Simulation summary

r2SCAN+D4 predicts that neutral In_Al in Al1 In1 O3 in R3c, No. 161 (40-atom cell) has a calculated largest energy gap near the Fermi level of 3.103 eV and a calculated ε(lowest unoccupied) − ε(highest occupied) of 3.103 eV.

PBEsol gives ordered LiTa0.5Nb0.5O3 in R3, No. 146 a lattice constant a of 5.136 Å, a c of 13.79 Å, a crystal density of 6.065 g/cm^3, an average nearest-neighbour interatomic distance of 1.928 Å and an average distance between Li and its 6 nearest neighbours of 2.151 Å.

r2SCAN+SOC gives a (001) thin film of Al1 Au2 (about 9 Å thick) a WF of 4.78 eV.

HSE06@PBE predicts that As1 Ga2 In1 P2 in Imm2, No. 44 has a calculated band-gap energy of 1.50 eV.

PBE+D3(BJ) predicts that a 2D sheet of Ge1 P1 Te2 Ti1 in R3m, No. 160 (1 layer) has a calculated band-gap energy of 0.00 eV.

HSEsol predicts that the (11-20) surface of Al1 O4 Sc1 Zn1 in R3m, No. 160 (4.9 Å film) has an E_vac − E_VBM of 7.04 eV.

r2SCAN+D3(BJ) gives a sheet of Hf2ZrS4Se2 in C2/m (2 layers) a calculated lowest direct band-gap energy E_dir of 1.250 eV.

PBE+D3 predicts that neutral Va_In (next to 3 As and 1 Sb) in ordered InP0.25As0.5Sb0.25 in Pm, No. 6 (32-atom cell, from the pure elements) (remark: doubtful: it includes the strain energy of another functional's geometry) has a formation enthalpy of 1.51 eV.